| crystal | case | functional | remark | result |
|---|---|---|---|---|
| C on O's site with added H near the interface of amorphous Al2O3 on amorphous InGa3Zn2O8 | 1.8 Å into the amorphous InGa3Zn2O8 from interface 1 | HSE06 | one site in one model; includes a wider rearrangement of the stack; an unsure charge correction; not checked against measurements | binding energy of H relative to a free H atom (positive if bound), charge state +2 before and after binding 1.09 eV |
| Si dangling bond (backed by two Si and one Ge) with added H near the interface of SiO2 on Si0.5Ge0.5(001) strained to Si | Si0.5Ge0.5 side of interface 2, d = 0.8 Å | HISS | one site in one model; a lower structure may be missing; the same calculation in HSE06 missed its lab check | binding energy of H relative to a free H atom (positive if bound), charge state 0 before and after binding 3.45 eV; binding energy with respect to free atomic hydrogen (positive if favorable) for a Fermi level at the Si0.5Ge0.5 valence band edge 3.45 eV; H binding energy Eb (free-atom reference, positive if bound, EF at Si0.5Ge0.5 midgap) 3.45 eV; H binding energy Eb (free-atom reference, positive if bound, EF at the Si0.5Ge0.5 CBM) 3.18 eV |
| near-interface C dangling bond (three C–Si back bonds) in model 4 of polar-face 4H-SiC/SiO2 after H addition | interface 2 (SiO2 on the carbon face, (000-1), of 4H-SiC), 0.9 Å into the 4H-SiC | r2SCAN | one site in one model; a lower structure may be missing; the same calculation in HSE06 missed its lab check | binding energy of H relative to a free H atom (positive if bound), charge state 0 before and after binding 4.41 eV; binding energy with respect to free atomic hydrogen (positive when bound) for EF at the valence band edge of 4H-SiC 4.41 eV; hydrogen binding energy referenced to the isolated atom (Fermi energy at the center of the 4H-SiC bandgap, positive if favorable) 4.26 eV; E_bind(H) (isolated-atom reference, exothermic positive, EF = E_CBM of 4H-SiC) 2.96 eV |
| Si on Ga's site with added H near the interface of Si3N4 on the polar faces of GaN | Si3N4/GaN interface 1, gallium-polar (0001) orientation of the GaN, 3.3 Å into the GaN | HSE06 | one site in one model; the passivant doesn't stay bonded at the defect; its depth differs with its charge; not checked against measurements | binding energy of H relative to a free H atom (positive if bound), charge state +1 before and after binding 0.83 eV |
| substitutional N on the Si sublattice with added H, close to the interface of SiO2 on Si(001) (model 2) | distance from interface 1 into the amorphous SiO2: 0.8 Å | HISS | one site in one model; includes a wider rearrangement of the stack; its rebonding leaves an atom further out short of a bond; its depth differs with its charge; not checked against measurements | binding energy of H relative to a free H atom (positive if bound), charge state +1 before and after binding 2.38 eV; Eb vs. free H atom (EF = EV of Si, positive if bound) 3.21 eV; dissociation energy to release a free H atom with the Fermi level at midgap of Si (positive if bound) 3.92 eV |
| O vacancy with added H near the amorphous Al2O3/amorphous SiO2 interface | distance from interface 1 into the amorphous Al2O3: 2.6 Å | HISS | one site in one model; includes a wider rearrangement of the stack; a lower structure may be missing; the passivant doesn't stay bonded at the defect; its depth differs with its charge; not checked against measurements | binding energy of H relative to a free H atom (positive if bound), Fermi level at the VBM of amorphous Al2O3 5.50 eV; detachment energy of hydrogen as a free atom when the Fermi level lies at midgap of amorphous Al2O3 2.25 eV |
| O vacancy with added H near the amorphous ZrO2/amorphous Al2O3 interface | distance from interface 1 into the amorphous ZrO2: 0.6 Å | HISS | one site in one model; a nearby site is lower; a lower state of another sort isn't counted; not checked against measurements | binding energy of H relative to a free H atom (positive if bound), charge state +1 before and after binding 3.27 eV |
| C on O's site with added H near the interface of amorphous SiO2 on amorphous InGaZnO4 | 2.5 Å into the amorphous InGaZnO4 from interface 2 | HISS | one site in one model; includes a wider rearrangement of the stack; an unsure charge correction; the passivant doesn't stay bonded at the defect; its depth differs with its charge; not checked against measurements | binding energy of H relative to a free H atom (positive if bound), charge state +5 before and after binding 4.57 eV |
| an N dangling bond (backed by two Ga and one Al) with added H near the interface of Si3N4 on the polar faces of Al0.25Ga0.75N | 1.1 Å into the Al0.25Ga0.75N from interface 2, the N face, (000-1), of Al0.25Ga0.75N against Si3N4 | HSE06 | one site in one model; a lower structure may be missing; not checked against measurements | binding energy of H relative to a free H atom (positive if bound), charge state 0 before and after binding 4.87 eV; binding energy with respect to free atomic hydrogen (positive if favorable) for a Fermi level at the Al0.25Ga0.75N valence band edge 4.87 eV; H binding energy Eb (free-atom reference, positive if bound, EF at Al0.25Ga0.75N midgap) 4.60 eV; H binding energy Eb (free-atom reference, positive if bound, EF at the Al0.25Ga0.75N CBM) 2.74 eV |
| V_O + H near the Al2O3/GaN(0001) interface | a-Al2O3/GaN(000-1) N-face, interface 2, 1.1 Å into the a-Al2O3 | HISS | one site in one model; the defect moves or rebonds away from this site; includes a wider rearrangement of the stack; not checked against measurements | binding energy of H relative to a free H atom (positive if bound), charge state -1 before and after binding 2.12 eV; H binding energy Eb (free-atom reference, positive if bound, EF at the GaN CBM) 1.92 eV |
| an O vacancy with added H near the interface of amorphous Al2O3 on amorphous InGaZnO4 | 0.4 Å into the amorphous Al2O3 from interface 2 | HISS | one site in one model; the defect moves or rebonds away from this site; an unsure charge correction; a lower structure may be missing; the passivant doesn't stay bonded at the defect; includes a wider rearrangement of the stack; not checked against measurements | binding energy of H relative to a free H atom (positive if bound), charge state +2 before and after binding 0.50 eV |
| O vacancy with added H near the amorphous ZrO2/amorphous SiO2 interface | distance from interface 1 into the amorphous ZrO2: 1.2 Å | HISS | one site in one model; the defect moves or rebonds away from this site; a lower structure may be missing; the passivant doesn't stay bonded at the defect; includes a wider rearrangement of the stack; not checked against measurements | binding energy of H relative to a free H atom (positive if bound), charge state +2 before and after binding 0.85 eV |
| O vacancy with added H near the amorphous La2O3/amorphous SiO2 interface | distance from interface 1 into the amorphous La2O3: 0.5 Å | HISS | one site in one model; the defect moves or rebonds away from this site; a lower state of another sort isn't counted; a lower structure may be missing; the passivant doesn't stay bonded at the defect; a nearby site is lower; includes a wider rearrangement of the stack; an unsure charge correction; not checked against measurements | binding energy of H relative to a free H atom (positive if bound), Fermi level at the VBM of amorphous La2O3 6.19 eV |
| V_Ga–H complex near the a-HfO2/a-InGaZnO4 interface | distance from interface 1 into the amorphous InGaZnO4: 1.0 Å | r2SCAN | one site in one model; includes a wider rearrangement of the stack; an unsure charge correction; its depth differs with its charge; not checked against measurements | detachment energy of hydrogen as a free atom when the Fermi level lies at midgap of amorphous InGaZnO4 4.43 eV |
| a Si vacancy with added H near the interface of pseudomorphic Si0.75Ge0.25 on Si(001) | 3.4 Å into the Si0.75Ge0.25 from interface 1 | r2SCAN | one site in one model; not checked against measurements | binding energy of H relative to a free H atom (positive if bound), charge state +1 before and after binding 3.04 eV; binding energy of H relative to a free H atom (positive if bound), charge state -2 before and after binding 2.17 eV; H binding energy Eb (free-atom reference, positive if bound, EF at Si0.75Ge0.25 midgap) 2.81 eV; H binding energy Eb (free-atom reference, positive if bound, EF at the Si0.75Ge0.25 CBM) 2.53 eV |